Formula, System, Theory, Remark, Result
gaseous MnH2, name: manganese dihydride, ωB97M-V//ωB97X-D3(BJ), -, Mn 3d share of the extra electron's orbital in the relaxed anion 49 %; Mn 4s share of the extra electron's orbital in the relaxed anion 40 %; share of the extra electron's orbital in the relaxed anion that lies outside the free atoms' occupied shells 8 %; root-mean-square radius of the extra electron's orbital in the relaxed anion 2.1 Å
otherwise clean Si0.5Ge0.5(001) in its 2×1 reconstruction, "reaction H* + H* → H2(g) (recombinative desorption) at neighbouring atoms of two dimers in one row (Si-H and Si-H), 2.46 nm² cell", transition-state theory on rev-vdW-DF2//r2SCAN+rVV10, r2SCAN+rVV10 missed its lab check on barriers; one random arrangement of the alloy, log10 of the rate constant of crossing the barrier in s⁻¹ (400 °C) 0.4; log10 of the rate constant of crossing the barrier in s⁻¹ (600 °C) 3.4; log10 of the rate constant of crossing the barrier in s⁻¹ (800 °C) 5.3; log10 of the rate constant of crossing the barrier in s⁻¹ (1000 °C) 6.6